DFT results

Q: What does RPBE give for the (011) surface of Dy3Cu4Sn4 (space group Immm) (remark: on (011), N next to Dy, H to Dy and Sn)?
A: The DFT-RPBE NH3 dissociation barrier starting from the gas-phase molecule is 0.34 eV, the DFT-RPBE NH3 dissociation barrier relative to the adsorbed molecule is 1.22 eV, the NH3 dissociation TS energy (RPBE) is 0.342 eV and the final-state energy EFS for NH3 dissociation (adjacent fragments, RPBE) is -0.11 eV.

Task: estimate the r2SCAN result for MnCoB (space group Fmmm).
Answer: G 143 GPa and Young modulus 346 GPa

Task: estimate the RPBE result for the (10-2) surface of FeCo6Ga3 (space group P21/m).
Answer: DFT-RPBE adsorption energy E_ads of O -0.01 eV, E_ads of CO (RPBE) -1.53 eV and RPBE adsorption energy difference ΔE_O − ΔE_CO 1.52 eV

Q: What does r2SCAN give for Si3C (space group P-4m2)?
A: The G is 98 GPa and the Young modulus is 235 GPa.

Q: What does r2SCAN give for a (101) slab of Sc3Te2Se2 (space group C2/m)?
A: The surface energy γ is 0.46 J/m2.

Task: estimate the r2SCAN+rVV10 result for InSb3O6 (space group R-3).
Answer: net magnetic moment μ 0.00 μB/atom

Task: estimate the r2SCAN result for BaHo2FeS5 (space group I4/mcm) (remark: 4f moments left out; the magnetic order is undecided).
Answer: maximum local magnetic moment 3.22 μ_B, saturation magnetisation μ_0M_s 0.24 T, Fermi-level spin polarization magnitude 100 % and energetic preference for ferromagnetism over the lowest-lying alternative ordering 1 meV per magnetic atom

Q: What does r2SCAN+rVV10 give for half-Heusler TiPtSn (space group F-43m)?
A: The bulk modulus is 156 GPa.

Task: estimate the r2SCAN result for a (103) slab of TiTaCu (space group P4/nmm).
Answer: surface energy γ 2.21 J/m2

Q: What does r2SCAN+rVV10 give for Y2AgSe (space group Cmcm)?
A: The net magnetic moment μ is 0.00 μB/atom.

Q: What does r2SCAN give for V2SiO5 (space group P-1)?
A: The V/N is 10.3 Å3/atom.

Q: What does RPA, on RPBE's structures give for a (11-20) slab of CuGeAsTe (space group R3m) (sites: 1) (remark: relaxed again to a volume 9% larger than its try's)?
A: The ΔE_H* (RPA) is -0.26 eV.

Q: What does PBEsol give for NbNi2Se3 (space group P21/m)?
A: The volumetric mass density is 6.51 g/cc, the decomposition energy ΔEd (compound minus competing phases) is 4 meV/atom and the Fermi-level density of states is 0.64 per eV per atom.

Q: What does r2SCAN give for Cr3Si (trichromium silicide) (space group Pm-3n) (ISPIN = 1)?
A: The G is 170 GPa and the Young modulus is 422 GPa.
Experiment gives Cr3Si (Pm-3n) a shear modulus of 137 GPa and a Young's modulus of 351 GPa.

Q: What does BEEF-vdW, on RPBE's structures give for a (001) slab of ZrCd (space group P4/nmm)?
A: The BEEF-vdW oxygen adsorption energy E_ads is -0.07 eV.

Q: What does r2SCAN give for a (101) slab of Hg3BeSe4 (space group I-42m)?
A: The surface energy γ is 0.30 J/m2.